r²SCAN predicts that diffusion of the pair of substitutional Cl and a vacancy on N sites along the Σ7 (21-30) twin boundary in WC-type TaN (remark: not checked against measurements; not relaxed in its magnetic state) has a migration barrier along the easiest direction, referenced to bulk of -0.36 eV and a migration barrier in the easiest direction minus the bulk's, plus the segregation energy of -5.77 eV.
r²SCAN predicts that diffusion of the interstitial C along the Σ11 (113)[1-10] symmetric tilt grain boundary in fluorite CoSi2 (remark: not checked against measurements; the defect's lowest form includes an antisite, and might come apart; some host atoms leave their sites in the lowest form) has a migration barrier along the easiest direction, referenced to bulk of -0.29 eV and a migration barrier in the easiest direction minus the bulk's, plus the segregation energy of -1.12 eV.